DFT results

We ran RPBE//rev-vdW-DF2 on the reaction CCHC(O)CCHC* → CCHC(C)O* + CHC* on Mo(110) (remark: not checked against measurements) and found that its ΔE_rxn (species adsorbed separately) is -0.57 eV. We ran HSE06-D3(BJ)//r2SCAN+rVV10 on the etch step (*Si)2(*SiBr)SiBr → the surface without it + SiBr2(g) (SiBr2 leaving, with its neighbour's Br; once the site has reacted with 1 Br2) on bare Si(100), with buckled dimers (p(2×2)) (1.18 nm² cell) (remark: r2SCAN+rVV10 missed its lab check on desorption; for the first to leave a perfect terrace) and found that its E_rxn to the isolated products is 5.94 eV and its ΔE_des of the gaseous product is 2.91 eV. When the reaction [C2HN3]H* + RuO4 → [C2HN3]ORuO2(OH)* at a full inhibitor layer of 1,2,4-triazole (bound by triazole → C2H2N3* + ½ H2; 5.4 per nm²) on bare Cu(111) surface (1.48 nm² supercell) is calculated with rev-vdW-DF2//r2SCAN+rVV10 (remark: not checked against measurements), the energy change of reaction from isolated reactants to adsorbed products is -1.64 eV. When the reaction OSiO* → SiO* + O* on Ni/Si-terminated NiSi(111) is calculated with optB88-vdW//rev-vdW-DF2 (remark: not checked against measurements), the ΔE_rxn (species adsorbed separately) is -0.04 eV. When the reaction RuCp2* + O* → Ru(Cp)* + cyclo[CH(O)CHCHCHCH]* on Ru(10-15) is calculated with r2SCAN+rVV10//rev-vdW-DF2 (remark: this method puts whole depositions too far uphill), the ΔE_rxn (species adsorbed separately) is -0.34 eV. We ran optB88-vdW//r2SCAN+rVV10 on the reaction MoO2(acac)2 → MoO2(acac)* + acac* (with further changes of bonds; MoO2(acac)2 = bis(acetylacetonato)dioxomolybdenum) on amorphous MoO3 with 4.1 OH per nm² (a model of molybdenum's native oxide) (1.46 nm² cell) (remark: not checked against measurements; one patch of a glass that a learned potential made) and found that its energy change of reaction from isolated reactants to adsorbed products is -1.60 eV. We ran r2SCAN+rVV10 on the reaction WCl5 → WCl4* + Cl* on amorphous SiO₂ with 4.1 OH/nm² (1.45 nm² supercell) (remark: not checked against measurements; one patch of a glass that a learned potential made; the slab has a lower form) and found that its energy change of reaction from isolated reactants to adsorbed products is -1.25 eV. We ran rev-vdW-DF2//r2SCAN+rVV10 on the etch step H(g) → H (on its neighbour Si), with the surface's Ge-Si parted (the first reaction of H• near the Ge-Si dimer bond of (*Si)2(*SiCl)GeCl) on Si₀.₅Ge₀.₅(100)-2×1 capped with one Cl per dimer atom (one Si at the site coordinated before the step to Cl at 2.04 Å and Ge at 2.38, 2.39 and 2.46 Å, 1.22 nm² simulation cell) (remark: not checked against measurements; its electronic state is in doubt; one random arrangement of the alloy) and found that its reaction energy from the separated reactants to the product is -1.30 eV. We ran r2SCAN+rVV10 on the reaction [C4H9S]* + MoOCl4 → Cl* + [C4H9S]MoOCl3 at a full inhibitor layer of butanethiol (bound by BuSH → C4H9S* + ½ H2; 5.6 per nm²) on TiN(100) (clean surface) (1.78 nm² supercell) (remark: not checked against measurements; other bonds change too; the reference layer relaxed to a lower form) and found that its E(separated products) − E(separated reactants) is 1.24 eV. When the transfer of one CH₃CH(CH₂)CH₃ ligand from adsorbed Rh(CH₃CH(CH₂)CH₃)F₃ onto the Al/Rh-terminated RhAl(110) surface to leave adsorbed RhF₃ is calculated with optB88-vdW//rev-vdW-DF2 (remark: this method puts whole depositions too far uphill), the ΔE_rxn (species adsorbed separately) is 1.33 eV. We ran RPBE//rev-vdW-DF2 on the MoSi₂(110) surface step MoO₂Cl(a) → MoOCl(a) + O(a) (tetragonal phase, Mo/Si-terminated) (remark: this method puts whole depositions too far uphill) and found that its ΔE_rxn (species adsorbed separately) is -0.26 eV. We ran rev-vdW-DF2 on r2SCAN+rVV10 geometries on the reaction Zn-O + HF → Zn-F + H-O of one molecule with one Zn-O bond in InGaZnO₄ in non-crystalline form (at one 2 Å bond picked for a low transition state, with the attacked Zn bonded to 4 O, and the leaving O to 1 Ga, 2 Zn and 1 In at angles of 111°, 120° and 122° to the bond) (remark: the same calculation in r2SCAN+rVV10 missed its lab check on reaction energies; a learned potential made the glass; other bonds change too; the search is unsure in glasses with a metal; the molecule falls apart with no barrier) and found that its reaction energy relative to the gas-phase molecule and the pristine glass (negative = exothermic) is -0.18 eV. When bond scission in CH₄* yielding CH₃* + H* on Si-terminated TiSi(210) (axes chosen so that b < c < a) is calculated with optB88-vdW//rev-vdW-DF2 (remark: not checked against measurements), the ΔE_rxn (species adsorbed separately) is 0.48 eV. We ran r2SCAN+rVV10 on the reaction O-H* + WF6 → O-WF5* + HF (first ligand exchange) on hydroxylated monoclinic ZrO2(-111), with 4.5 bridging OH per nm² (1.33 nm² supercell) (remark: not checked against measurements; other bonds change too) and found that its net energy change from isolated reactants to isolated products is -2.48 eV, its ΔE_rxn from separated reactants to products still adsorbed on the surface is -3.09 eV and its volatile by-product desorption energy is 0.61 eV. When the reaction BuNH2 → C4H10N* + H* (by N-H scission; BuNH2 = butylamine) on bare W(110) surface (1.13 nm² supercell) is calculated with rev-vdW-DF2//r2SCAN+rVV10 (remark: not checked against measurements), the energy change of reaction from isolated reactants to adsorbed products is -2.35 eV. When the surface reaction cyclo[CH(O)CHCHCHCH](ads) → Cp(ads) + O(ads) on Ir(211) is calculated with optB88-vdW//rev-vdW-DF2 (remark: not checked against measurements), the ΔE_rxn (species adsorbed separately) is -0.87 eV. We ran RPBE//rev-vdW-DF2 on the reaction CH3OH* → CH3O* + H* on Al-terminated θ-CuAl2(001) (remark: not checked against measurements) and found that its ΔE_rxn (species adsorbed separately) is -0.77 eV. When the reaction Ti(CH3CH(CH3)O)2* → Ti(CH3CH(CH3)O)* + CH3CH(CH3)O* on Al-terminated Al3Ti(110) is calculated with RPBE//rev-vdW-DF2 (remark: this method puts whole depositions too far uphill), the ΔE_rxn (species adsorbed separately) is 0.40 eV. We ran r2SCAN on r2SCAN+rVV10 geometries on the reaction Si-CH3 + H2S → Si-SH + CH4 of one molecule with one Si-CH3 bond in a-SiCN:H with 39 at.% H (modeled as Si₃₆N₂₂C₂₈H₅₄) (lowest among the bonds of this kind examined) (remark: the same calculation in r2SCAN+rVV10 missed its lab check on reaction energies; the glass is a bond-switching model) and found that its reaction energy E_rxn (w.r.t. the isolated molecule and bare glass, by-product outgassed, negative if downhill) is -1.00 eV. When CoSi(100), Co/Si-terminated: cyclo[CH₂CH₂CH₂CH₂CH]* → cyclo[CH₂CH₂CH₂CHCH]* + H* is calculated with rev-vdW-DF2 (remark: not checked against measurements), the ΔE_rxn (species adsorbed separately) is -0.03 eV. We ran r2SCAN+rVV10//rev-vdW-DF2 on N₂H₄* decomposition to NH₂NH* and H* on the (111) face of rhodium carrying 1.9 acetylacetonate groups per square nanometer (1.57 nm² cell, acac: acetylacetonate) (remark: not checked against measurements; the slab's lower magnetic state isn't used) and found that its ΔE_rxn (species adsorbed separately) is 0.14 eV. We ran r2SCAN+rVV10//rev-vdW-DF2 on the reaction Al(Me-amd)(CH3)* → Al(Me-amd)* + CH3* on Al-terminated RuAl(100) (Me-amd: N,N'-dimethylacetamidinate) (remark: this method puts whole depositions too far uphill) and found that its ΔE_rxn (species adsorbed separately) is 0.57 eV. We ran optB88-vdW//rev-vdW-DF2 on *NH₃ → *NH₂ + *H on CoSi₂(111) (Si-terminated) (remark: not checked against measurements) and found that its ΔE_rxn (species adsorbed separately) is -0.32 eV. We ran r2SCAN+rVV10 on the reaction P (adatom) + Ge (top layer) → P (top layer) + Ge (adatom) (an adatom's exchange into the top layer) on clean Si(001)-(2×1) capped with a single atomic layer of Ge (2.36 nm² surface cell) (remark: not checked against measurements) and found that its E_rxn is -0.30 eV.